Calculated properties

## cubic ordered Ba0.75Ca0.25 in Fm-3m, No. 225
r2SCAN meta-GGA results
energy of formation: 0.02 eV/atom